First-principles data

Ni-Al compound NiAl<sub>2</sub> (space group C2/m, no. 12), -2.25% biaxial strain in the (001) plane
functional: GGA-PBEsol
average volume per atom: 12.9 Å3/atom